With HSE06, we obtain for Hg2AsCl in Pmma a theoretical minimum direct band gap of 1.22 eV.
With HSE06, we obtain for zircon-type ScAsO4 in I41/amd a theoretical minimum direct band gap of 6.03 eV.
Calculations on orthorhombic La(CO3)(OH) in P212121 with HSE06 yield a theoretical minimum direct band gap of 7.29 eV.
With HSE06, we obtain for Pb4OSe3 in P4/nmm a theoretical minimum direct band gap of 0.94 eV.
With HSE06, we obtain for NH4SbS2 in C2/c a theoretical minimum direct band gap of 2.48 eV.
With HSE06, we obtain for Ba2SiP4 in I-42d a theoretical minimum direct band gap of 1.93 eV.
With r2SCAN, we obtain for K5BiMoO4 in P-42m a theoretical minimum direct band gap of 0.33 eV.
Calculations on Te3O8 in C2 with HSE06 yield a theoretical minimum direct band gap of 3.39 eV.